Q: What does PET-MAD-S 1.6 (machine-learned potential) give for the (001) surface of SrRu2Ge2 (Fddd) (9.7 Å film)?
A: The surface energy γ is 2.13 J/m2.

Q: What does GGA-PBEsol give for Bi replacing Sn in Sn2Ba3O7 (I4/mmm, #139) (substituted fraction x = 1/4) (remark: doubtful)?
A: The total magnetization of the cell is 0.375 μ_B and the largest on-site spin moment is 0.069 μ_B.

Q: What does r²SCAN give for Sb replacing Bi in BiScMg2O6 (R3, #146) (substituted fraction x = 1/4) (remark: doubtful)?
A: The substitution energy E_sub is -2.54 eV.

Q: What does GGA-PBEsol give for the (001) surface plane of BiZrHf (Pnma, #62) (thickness t = 14.2 Å)?
A: The electron work function is 3.52 eV.